Calculated properties

## CuRhScZr (F-43m, no. 216), +0.75% isotropic strain within the (001) plane
HISS results
volume: 17.3 Å³/atom

## CuPt-ordered AsIn2Sb (R3m, no. 160)
r2SCAN results
volume: 31.8 Å³/atom